r2SCAN predicts that Ti2Al5 [C2/m] has an average distance from the Ti site to its 12 nearest neighbors of 2.830 Å.